DFT results

Q: What does rev-vdW-DF2 give for the band of the C-C stretch of CH3 bonded to C (mixed with the rock of CH3 bonded to C; N-C stretch of CH3 bonded to N; the higher in wavenumber of 2 such; one mode per cell) at the reacting site after the step (O)2Hf(NEtMe)2* + H2O → (O)2Hf(NEtMe)(OH)* + HNEtMe (earlier: Hf(NEtMe)4 binds at O-H and loses NEtMe as HNEtMe, then the grafted group loses NEtMe as HNEtMe to another O-H) on a-SiO2 surface at a coverage of 4.1 OH/nm² (1.5 nm² surface cell) (remark: not checked against measurements; one small patch, and a learned potential made the glass; the product may have lower forms)?
A: The infrared intensity (per cell, field normal to the surface) is 49 km/mol.